t-Hf$_{0.5}$Zr$_{0.5}$O$_{2}$ (100) slab in vacuum (P42/nmc, 8 cation layers), indices based on a 3.6 × 3.6 × 5.2 Å unit cell, layered Hf/Zr ordering, 3 adsorbed H$_{2}$O per face, 37 Å² surface cell
functional: r2SCAN+rVV10
remark: this method missed its lab check; the bare film is only metastable; it may have no barrier to the lower form; only metastable
energy change from the bare film (per H2O taken up, negative if favorable): -1.592 eV

unsupported 8-cation-layer (011) slab cleaved from ferroelectric o-ZrO$_{2}$ (Pca21), P ∥ c, 1 HF(ads) per face, 38 Å² cell
functional: PBEsol on r2SCAN+rVV10 geometries
remark: not checked against measurements; includes the effect of the field from its faces' net charge; the bare film is only metastable; it may have no barrier to the lower form; only metastable
energy change from the bare film (per HF taken up, negative if favorable): -2.310 eV

slab model of the orthorhombic Pbcn HfO$_{2}$ (111) surface (free-standing, 5 cation layers), indexed with a = 4.9 Å, b = 5.7 Å, c = 5.2 Å, coverage of 4 H$_{2}$O per 48 Å² on each surface
functional: LDA on r2SCAN+rVV10 geometries
remark: the same calculation in r2SCAN+rVV10 missed its lab check; the bare film is only metastable
energy change from the bare film (per H2O taken up, negative if favorable): -1.718 eV